Simulation summary

Crystal, Space group, Method, Remark, Formation energy per atom [eV per atom]
orthorhombic In₅As₃S₃, Pmm2, r2SCAN+D3(BJ), doubtful: it includes the strain energy of another functional's geometry, -0.5